Computed values

F-Ge(111) surface with each top Ge atom singly terminated, etch step (*Ge)2GeF2 + H2O(g) → (*Ge)GeF2(OH) + *GeH (H2O breaking the Ge-Ge back bond; once the site has reacted with 1 F2), simulation box with 1.25 nm² in-plane area
functional: HSE06-D3(BJ)//r2SCAN+rVV10 with a ωB97M-V cluster correction
remark: not checked against measurements; an adsorbed atom starts beneath the surface
adsorption energy ΔE_ads of the unreacted species (more negative = more strongly bound): -0.47 eV
E(product) − E(separated reactants): 0.17 eV

β-Si3N4(0001) with 6.0 F and 6.0 NH per nm², ligand transfer F* + GeCl4 → Cl* + GeFCl3, which hands Cl to a top Si atom (originally bonded to 3 N and 1 F), 1.50 nm² cell
functional: RPBE//r2SCAN+rVV10
remark: not checked against measurements
adsorption energy E_ads prior to reaction, with negative values for exothermic adsorption: 0.23 eV
overall reaction energy, separated reactants to separated products: 0.79 eV
energy change from the separated reactants to the products as adsorbed, desorption not included: 1.14 eV
desorption energy of the product molecule: -0.35 eV

monoclinic HfO2(-111) bearing 2.3 terminal OH, 2.3 bridging OH and 2.3 H2O per nm² (hydroxylated), reaction O-H* + Hf(NEtMe)4 → O-Hf(NEtMe)3* + HNEtMe (first ligand exchange), simulation box cross-sectional area: 1.31 nm2
functional: rev-vdW-DF2//r2SCAN+rVV10
remark: not checked against measurements; includes a rearrangement of the surface; other bonds change too
binding energy of the reactant to the surface (negative if bound): -1.23 eV

I-terminated Si(100)-(2×1), one I per dimer atom, etch step (*Si)2(*SiI)SiI + Cl(g) → (*Si)2SiICl + *SiI• (Cl• breaking the Si-Si dimer bond), periodic surface cell, 1.18 nm² in area
functional: r2SCAN+rVV10
remark: not checked against measurements; includes the strain of a crowded layer; without the halogen atom's spin-orbit coupling
adsorption energy E_ads prior to reaction, with negative values for exothermic adsorption: -0.95 eV

α-cristobalite SiO2(101) surface with 4.9 single silanol groups/nm², reaction O-AsCl2* + H2O → O-AsCl(OH)* + HCl (co-reactant's ligand exchange; following O-H* + AsCl3 → O-AsCl2* + HCl; the grafted As is bonded to one O of the surface), simulation box cross-sectional area: 1.63 nm2
functional: HSE06-D3(BJ)//r2SCAN+rVV10 with a CCSD(T) cluster correction
remark: not checked against measurements
binding energy of the reactant to the surface (negative if bound): -0.76 eV
overall reaction energy ΔE (isolated reactants → isolated products): 0.23 eV
net energy change for adsorption plus surface reaction, starting from separated reactants and excluding product desorption: -0.13 eV
desorption energy of the gaseous byproduct: 0.35 eV

hydroxylated bixbyite In2O3(111) with 3.4 bridging OH/nm², reaction OH* + MeOH → OMe* + H2O (surface group's replacement), slab model with a 1.78 nm² lateral cell
functional: ωB97M-V//r2SCAN+rVV10
remark: not checked against measurements
E_ads of the unreacted molecule (negative = bound): -1.14 eV
reaction energy ΔE, separated reactants → separated products: -0.06 eV
E_rxn with the gaseous product still adsorbed, relative to the separated reactants: -0.81 eV
desorption energy E_des (gaseous product): 0.75 eV

clean MgO(100), ligand transfer O* + COF2 → O-COF* + F*, which hands F to a top Mg atom (originally bonded to 5 O), periodic surface cell, 1.41 nm² in area
functional: r2SCAN+rVV10
remark: not checked against measurements
adsorption energy E_ads prior to reaction, with negative values for exothermic adsorption: -1.52 eV
E(product) − E(separated reactants): -0.81 eV

3C-SiC(001)-2×1, otherwise covered with H, reaction SiCl2(g) → SiCl2* (addition to dangling bonds; one Si atom bonds to the bare site) at a bare Si atom, neighbouring Si site occupied by H, cell area 1.52 nm²
functional: HSE06-D3(BJ)//r2SCAN+rVV10
remark: not checked against measurements
E_ads of the unreacted molecule (negative = bound): -0.65 eV
energy of the product relative to the separated reactants: -2.08 eV